When MnBr2 (P-1) is calculated with r2SCAN+U, the total magnetic moment per atom is 0.56 μ_B/atom. We ran r2SCAN meta-GGA on AlH$_{5}$K$_{2}$Na (Cm) and found that its volume per atom is 14.8 Å³/atom.